Simulation summary

compound, symmetry, case, theory, remark, result
tetragonal CuAuPb₂S₂F₂, P4̄m2, -, PBEsol, -, hole eff. mass (directional harmonic avg.) 0.633 m_e
In2O3, C2/m, -, r2SCAN, -, hole eff. mass (directional harmonic avg.) 1.200 m_e
HfV2WO10, P4, -, mTASK, doubtful, hole eff. mass (directional harmonic avg.) 0.549 m_e
SnGeSe2, Pmn21, -0.5% uniaxial strain along [100], r2SCAN, -, hole eff. mass (directional harmonic avg.) 0.281 m_e
Mg2ZnO3, I4/mmm, -1% biaxial strain in the (100) plane, PBEsol, doubtful, hole eff. mass (directional harmonic avg.) 0.841 m_e
BaAgPSe4, I-4, -, PBEsol, doubtful: it relaxed to a cell whose proportions differ from the given one's by over 8%, hole eff. mass (directional harmonic avg.) 0.742 m_e; median energy of optical transitions 4.324 eV
tetragonal Ga₂S₃ (gallium sesquisulfide), I4₁md, -2% uniaxial strain along [001], PBEsol, -, hole eff. mass (directional harmonic avg.) 0.595 m_e; energy relative to the unstrained structure 1.783 meV per atom; longitudinal stress in uniaxial tension (+) or compression (−) -0.977 GPa
Zn3STe2, P3m1, +0.5% uniaxial strain along [1-100], PBEsol, doubtful: the gap is so narrow that the bands may be inverted, hole eff. mass (directional harmonic avg.) 0.234 m_e
orthorhombic CIP, Pmmn, -, LDA, -, hole eff. mass (directional harmonic avg.) 1.814 m_e
triclinic Ga₂Si₄O₁₁, P1̄, on the lattice of Al2Si4O11, r2SCAN+D3(BJ), doubtful, hole eff. mass (directional harmonic avg.) 5.196 m_e
Lu2Si2O7, C2/m, at 1.5 GPa, TM, -, hole eff. mass (directional harmonic avg.) 2.655 m_e
monoclinic HfAg₂Se₃, C2/m, at 2 GPa, r2SCAN, -, hole eff. mass (directional harmonic avg.) 0.772 m_e